Simulation summary

DFT-LDA predicts that monoclinic Ir7Rh3 (100) (space group #12) (13.5 Å slab) has a calculated band gap of 0.00 eV. rVV10 gives a neutral tellurium monovacancy (site 2 of 3) in monoclinic Sb3AsTe3 (space group #12) (pure-element reservoirs, 42-atom supercell) an E_form of 1.38 eV. DFT (PBEsol) predicts that a neutral Y-on-Sn antisite in Y4SnPTe2 (space group P2/m) (32-atom cell, from the pure elements) has an E_form of 3.91 eV. r2SCAN meta-GGA gives Cd substituting for Bi in Cu2BiInSe4 (space group I-42m) (1 in 4) an energy of substitution of -1.12 eV. r2SCAN+D3(BJ) gives oxygen on the phosphorus site (next to 3 Al and 1 In) in monoclinic InAl3P2As2 (space group #8) (1/8 substitution) a cell spin magnetic moment of 1 μ_B and a largest atomic spin magnetic moment of 0.168 μ_B. DFT-LDA gives tetragonal Mg2SeTe (110) (space group #123) (8.6 Å slab) (remark: doubtful: it includes the strain energy of another functional's geometry) a surface energy of 0.38 J/m². DFT-LDA gives orthorhombic Ti3C2N (010) (space group #71) (8.5 Å slab) an electron work function of 4.13 eV. DFT (PBEsol) predicts that a (100)-cut slab of HfWTi2O8 (thickness ≈ 10 Å, indexed as {100} in the underlying tetragonal cell, S substituted for the outermost O) has an avg. NN distance rNN of 1.979 angstrom, a distance between the outermost atomic planes of 10.52 angstrom and a nearest-neighbour distance from a substitution site to the rest of the slab of 2.187 angstrom. r2SCAN meta-GGA predicts that a neutral iridium monovacancy in tetragonal IrInO4 (space group #109) (24-site supercell) has a mean outward NN displacement Δr around the defect of 0.082 angstrom and a displacement d_max of the most displaced host atom of 0.811 angstrom. r2SCAN+SOC gives rhombohedral BaPd2Au (10-10) (space group #166) (5.3 Å slab) (remark: doubtful) an electron work function of 3.37 eV. DFT (PBEsol) gives carbon on the oxygen site (site 2 of 2) in magnesium metasilicate post-perovskite (1/36 substitution) (remark: doubtful: this method may have relaxed the cell to another structure than the given one) a calculated largest spacing between adjacent energy levels near the Fermi level of 2.959 eV and a calculated HOMO-LUMO energy gap ΔEHL of 2.959 eV. As measured, undoped MgSiO3 (enstatite, Pbca) has a band gap of 8.8 eV (300 K, normal-incidence specular reflectance). r2SCAN meta-GGA gives Au7Cd2Ga2 (space group C2/m) a K0 of 82 GPa. HSE06 hybrid DFT predicts that the (010) surface of Pb3Zn2S5 (space group C2/m) (4.1 Å film) has an IP of 5.91 eV. r2SCAN meta-GGA predicts that a (100)-cut slab of BaPt2Ga2 (thickness of about 9 Å, with substitution of the outermost Ga by Al) has a DOS near EF (about ±0.2 eV) of 0.450 states/eV per atom. DFT (PBEsol) gives ruthenium on the iron site in rhombohedral Zr2Nb3Fe (space group #166) (1/4 substitution) a DOS near EF (about ±0.4 eV) of 0.926 states/eV per atom. r2SCAN meta-GGA gives orthorhombic sodium monouranate (100) (space group #55) (8.5 Å slab) an EA of 4.16 eV. vdW-DF2 predicts that In substituting for Hg in Sr2HgO2Br2 (space group C2/m) (1 in 4) (remark: doubtful: it includes the strain energy of another functional's geometry) has an energy of substitution of -0.55 eV. PBEsol+DMFT predicts that cubic Fe12Co3Ni (space group #221) has a largest long-lived d-shell local moment in the paramagnetic state of 2.018 μ_B and an instantaneous d-shell moment (maximum over sites) of 2.455 μ_B. DFT (PBEsol) predicts that neutral titanium on the niobium site (next to 1 C and 5 N) in tetragonal Ti3Nb2CN4 (space group #107) (50-site supercell) has a DOS near EF (about ±0.4 eV) of 0.398 states/eV per atom. MS0 predicts that a (110)-cut slab of ScPtAgIn (thickness of about 12 Å, with substitution of the outermost Ag by Au) has an electron work function of 4.27 eV. SevenNet-0 (machine-learned potential) predicts that a neutral W vacancy in TiNbWN3 (space group P-6) (36-atom cell, from the pure elements) has an E_form of 0.74 eV. DFT (PBEsol) predicts that triclinic MgGa2Se2Te2 (space group #1) has a ΔEf of -0.59 eV/atom. r2SCAN+rVV10 gives palladium on the niobium site in ferroelectric lithium niobate (1/8 substitution) a cell spin magnetic moment of 1 μ_B and a largest atomic spin magnetic moment of 0.255 μ_B. DFT (PBEsol) gives antimony on the cadmium site in rhombohedral CdB2GeO6 (space group #148) (1/4 substitution) an energy of substitution of 2.93 eV.